Calculated properties

BaIn (Cmcm) by rMS-RPBEl (remark: doubtful: it includes the strain energy of another functional's geometry) → total energy with respect to the P-1 structure 27.79 meV/atom